Computed values

When an O atom (bonded to 1 Ga and 2 Zn; 3.03 Å from the defect) at an O vacancy (charge 0; the missing O was bonded to 1 In, 1 Ga and 2 Zn; nearest metals Zn at 1.8 Å, Ga at 1.9 Å, In at 2.0 Å, Zn at 2.5 Å and Zn at 3.7 Å) in melt-quenched amorphous InGaZnO₄ (quench rate 270 K/ps) is calculated with LAK on r2SCAN geometries (remark: such values missed their lab check; a learned potential made the glass), the ¹⁷O C_Q is -5.14 MHz.